{"formula": "tetragonal Sn2Ru", "sg": "I4/mcm", "xc": "r²SCAN", "DOS within ~0.4 eV of EF [states/eV per atom]": 0.628}
{"formula": "trigonal Cu3Ag2Co", "sg": "P-3m1", "xc": "EAM (force field)", "bulk modulus K [GPa]": 121}
{"formula": "(100)-oriented tetragonal RbO4I surface", "sg": "I4_1/a", "case": "thickness t = 9.0 Å", "xc": "r²SCAN", "specific surface energy [J m-2]": 0.31}
{"formula": "La6CuSe5", "sg": "C2/m", "case": "(010) surface, 6.4 Å film", "xc": "r²SCAN", "DOS within ~0.2 eV of EF [states/eV per atom]": 0.781}
{"formula": "(110)-oriented orthorhombic AgKCsSb surface", "sg": "Ama2", "case": "thickness t = 5.1 Å", "xc": "HISS", "remark": "doubtful: it includes the strain energy of another functional's geometry", "specific surface energy [J m-2]": 0.32}
{"formula": "(11-20)-oriented hexagonal V4GeSiN2 surface", "sg": "P-6m2", "case": "thickness t = 4.4 Å", "xc": "HSE", "DOS within ~0.2 eV of EF [states/eV per atom]": 0.296}
{"formula": "TiNb2Mo6", "sg": "P-1", "xc": "HSE", "DOS within ~0.2 eV of EF [states/eV per atom]": 0.507}
{"formula": "(100)-oriented tetragonal Co2LuGe2 surface", "sg": "I4/mmm", "case": "thickness t = 3.9 Å", "xc": "r²SCAN", "DOS within ~0.2 eV of EF [states/eV per atom]": 0.931}